First-principles data

BaPbTi₂O₆ (I4mm, #107), (001)-plane biaxial strain: -0.8%; PET-OMat-S+D3(BJ) (machine-learned potential); energy relative to the unstrained cell 0.975 meV/atom; mean in-plane stress, positive in tension -1.419 GPa